DFT results

HSE06@PBE predicts that Y2MgZrO6 (P21/c) has a calculated smallest direct gap of 5.947 eV.
DFT-PBEsol predicts that HAlO2 (Pa-3) (started as P213) has a calculated smallest direct gap of 5.440 eV.
HSE06@PBE predicts that Mg3Zn3S5Te (P3m1) has a calculated smallest direct gap of 1.320 eV.
PBE0@PBE predicts that LiO₄I (I4₁/a, no. 88) has a calculated smallest direct gap of 4.409 eV.